Calculated properties

Fe7Ni2 (space group No. 164), (01-13) surface by r²SCAN (remark: on (01−13), next to Fe) => activation barrier Ea for H2(ads) dissociation calculated with the r2SCAN functional 0.01 eV, EFS(H2 dissociation, adjacent fragments, r²SCAN) -1.28 eV, transition-state energy ETS for dissociative adsorption of H2 (r²SCAN) -0.23 eV